Computed values

compound & space group & case & method & remark & harmonic average of the effective mass of holes over crystal directions [m₀] \\
\hline
SiCl4 & I-43m & at 0.5 GPa & DFT-LDA & - & 2.164 \\
C$_{4}$H$_{4}$O$_{2}$ & P2$_{1}$, no. 4 & at 1.5 GPa & rVV10 & doubtful: two programs disagree under rVV10 & 2.967 \\